DFT results

clean NiSi(010) slab (Miller indices referred to the Pnma cell with b shortest), surface Ni atom (bonded to 4 Si, and to Cl of the adsorbate; 0.1 Å above the adsorbate-free surface's top heavy atom; one of 2 alike) beside reacted MoCl5 (split into Cl4Mo (on Ni and Si) and Cl (on Si)), surface coverage 0.89 nm⁻²; r2SCAN+rVV10 (remark: the thin slab distorts; the surface is metastable, as it has a lower form; other products may be lower); Ni-Si bond length (min) 2.20 angstrom; longest Ni-Si bond distance 2.36 angstrom; interatomic distance of the Ni-Cl bond (substrate to adsorbate) 2.60 angstrom